DFT results

- surface reaction HCHO_ads → CH2_ads + O_ads on single-crystal Ru(0001): rev-vdW-DF2 C-O distance in the transition state (breaking bond) 2.03 Å, magnitude of the transition state's imaginary frequency (rigid slab) 439 cm-1, net Bader charge on the adsorbate in the transition state -0.83 e, zero-point correction to the forward barrier -0.08 eV